Compound; Symmetry; Case; Method; Remark; Result
gas-phase electron-impact dissociative ionization e + C2F3I → CFI⁺ + CF2 + 2e; -; parent molecule: trifluoroiodoethylene; B2GP-PLYP-D3(BJ)//ωB97X-D3(BJ); this method's mean absolute error is over its lab check's limit; 0 K thermochemical threshold energy 13.02 eV
the reaction CCO* → C2* + O* on Rh(211); -; -; harmonic transition-state theory on optB88-vdW//rev-vdW-DF2; the same calculation in rev-vdW-DF2 missed its lab check on barriers; "lg(k_fwd/s⁻¹) at 200 °C -6.8; lg(k_fwd/s⁻¹) at 300 °C -3.5; lg(k_fwd/s⁻¹) at 400 °C -1.2; log10 of the site-normalized backward rate constant in s⁻¹ at unit coverages, 300 °C -2.6"
MoSi2 (molybdenum disilicide); I4/mmm; vacancy-mediated migration of sodium, occupying the Si lattice site, associated with a missing Si atom; r2SCAN; -; "QTAIM (Bader) net atomic charge of Na at the saddle point 0.73 e; magnetic moment of Na at the transition state 0.03 Bohr magnetons; relaxation volume ΔV_rel at the transition state 5.9 Å3; minimum Na-Si distance at the transition state 2.62 Å; minimum Na-Mo distance at the transition state 2.65 Å"
free-standing 2H-MoS2 monolayer with Cl replacing one S atom and a neighbouring S atom missing from the same plane; -; -; HSE06; "a lower bound, as the guest's own compounds aren't counted; not checked against measurements"; "neutral-state formation energy, Mo-rich, relative to Cl2 gas for Cl 0.71 eV; neutral-state formation energy, S-rich, relative to Cl2 gas for Cl 3.63 eV"